Calculated properties

With DFT (PBEsol), we obtain for the AgIn(11-20) surface (No. 187) (4.8 Å thick film) (remark: doubtful) a density of states within about 0.2 eV of the Fermi energy of 0.541 states/eV per atom.

With DFT (PBE), we obtain for a (100) surface slab of WMoSi4 (~8 Å slab cut parallel to the {001} planes of the tetragonal parent structure) a density of states within about 0.2 eV of the Fermi energy of 0.549 states/eV per atom.

With DFT (PBEsol), we obtain for MgCuAl2 (Cmcm) a density of states within about 0.2 eV of the Fermi energy of 0.282 states/eV per atom.

Calculations on a (001) surface slab of aluminum (roughly 10 Å in thickness, outermost Al sites occupied by Ag) with PBEsol+SOC (remark: doubtful) yield a density of states within about 0.2 eV of the Fermi energy of 0.465 states/eV per atom.

Calculations on the LiSn2As2(11-20) surface (No. 166) (8.0 Å thick film) with DFT (PBEsol) yield a density of states within about 0.2 eV of the Fermi energy of 0.312 states/eV per atom.

Calculations on FeB-type titanium monosilicide (No. 62) with rVV10 yield a density of states within about 0.2 eV of the Fermi energy of 0.314 states/eV per atom.

With DFT (PBEsol), we obtain for the PtNiGe(010) surface (No. 59) (11.0 Å thick film) a density of states within about 0.2 eV of the Fermi energy of 0.605 states/eV per atom.

Calculations on the trigonal dititanium carbide(11-20) surface (No. 166) (7.6 Å thick film) with DFT (PBEsol) yield a density of states within about 0.2 eV of the Fermi energy of 1.027 states/eV per atom.

With revPBE, we obtain for the (110) surface of Cu4Zn (I4/m) (8.2 Å film) a density of states within about 0.2 eV of the Fermi energy of 0.309 states/eV per atom.

Calculations on 211 MAX phase Nb2AlC with DFT (PBEsol) yield a density of states within about 0.2 eV of the Fermi energy of 0.396 states/eV per atom.

Calculations on the epsilon-dititanium nitride(001) surface (No. 136) (4.5 Å thick film) with r2SCAN+rVV10 yield a density of states within about 0.2 eV of the Fermi energy of 1.021 states/eV per atom.

With revPBE, we obtain for the B2 nickel monoaluminide(110) surface (No. 221) (4.1 Å thick film) a density of states within about 0.2 eV of the Fermi energy of 0.744 states/eV per atom.

With DFT (PBEsol), we obtain for the TiMo5(100) surface (No. 10) (8.2 Å thick film) a density of states within about 0.2 eV of the Fermi energy of 0.955 states/eV per atom.

Calculations on the TiNiSi4(11-20) surface (No. 166) (7.3 Å thick film) with DFT-LDA yield a density of states within about 0.2 eV of the Fermi energy of 0.497 states/eV per atom.

Calculations on a sheet of TiSnSe4 (Pmn21) (4 layers) with r2SCAN meta-GGA yield a density of states within about 0.2 eV of the Fermi energy of 0.271 states/eV per atom.

Calculations on the Li3InGa(11-20) surface (No. 160) (6.9 Å thick film) with DFT (PBE) (remark: doubtful) yield a density of states within about 0.2 eV of the Fermi energy of 0.463 states/eV per atom.

Calculations on the cesium(0001) surface (No. 194) (13.2 Å thick film) with DFT (PBEsol) yield a density of states within about 0.2 eV of the Fermi energy of 1.236 states/eV per atom.

With DFT (PBEsol), we obtain for the NiCu(11-20) surface (No. 187) (6.2 Å thick film) a density of states within about 0.2 eV of the Fermi energy of 1.235 states/eV per atom.

With DFT (PBEsol), we obtain for a (001) film of In (about 13 Å thick) (remark: doubtful) a density of states within about 0.2 eV of the Fermi energy of 0.375 states/eV per atom.

With PBE+D3(BJ), we obtain for a 2D form of W2ReS6 (No. 8) (number of layers: 1) a density of states within about 0.2 eV of the Fermi energy of 0.513 states/eV per atom.

Calculations on the B2 HfOs(110) surface (11.4 Å thick film) with DFT (PBEsol) yield a density of states within about 0.2 eV of the Fermi energy of 0.614 states/eV per atom.

Calculations on the epsilon-Cu3Sn(100) surface (No. 59) (8.5 Å thick film) with DFT (PBE) (remark: doubtful) yield a density of states within about 0.2 eV of the Fermi energy of 0.277 states/eV per atom.

With r2SCAN meta-GGA, we obtain for the MnCo(11-20) surface (No. 187) (4.9 Å thick film) a density of states within about 0.2 eV of the Fermi energy of 0.903 states/eV per atom, a spin polarisation in the vicinity of the Fermi level of -46.26 % and a maximum local spin moment of 3.769 μ_B.

Calculations on Ga2BAsSb2 (Imm2) with DFT (PBEsol) yield a density of states within about 0.2 eV of the Fermi energy of 0.077 states/eV per atom.

With DFT (PBEsol), we obtain for the TaNbP2(010) surface (No. 25) (5.0 Å thick film) a density of states within about 0.2 eV of the Fermi energy of 0.886 states/eV per atom.

Calculations on Zr2NC (No. 166) with PW91 yield a density of states within about 0.2 eV of the Fermi energy of 0.259 states/eV per atom and a mean Fermi speed of 7.990 10⁵ m/s.

With revPBE, we obtain for the Mn2Fe3(100) surface (No. 12) (3.5 Å thick film) (remark: doubtful) a density of states within about 0.2 eV of the Fermi energy of 1.804 states/eV per atom.

With DFT (PBE), we obtain for the TiCrH(010) surface (No. 38) (6.4 Å thick film) (remark: doubtful) a density of states within about 0.2 eV of the Fermi energy of 0.990 states/eV per atom.

With DFT (PBEsol), we obtain for MgRuN2 (No. 160) (remark: doubtful) a density of states within about 0.2 eV of the Fermi energy of 0.566 states/eV per atom.

With DFT (PBEsol), we obtain for the rutile tungsten dioxide(100) surface (No. 136) (7.5 Å thick film) a density of states within about 0.2 eV of the Fermi energy of 0.394 states/eV per atom.

Calculations on a (0001) surface slab of Li5In4 (~9 Å slab cut parallel to the {111} planes of the cubic parent structure) with DFT (PBEsol) yield a density of states within about 0.2 eV of the Fermi energy of 0.274 states/eV per atom.

Calculations on the tantalum phosphide(11-20) surface (No. 187) (6.6 Å thick film) with SCAN yield a density of states within about 0.2 eV of the Fermi energy of 0.448 states/eV per atom.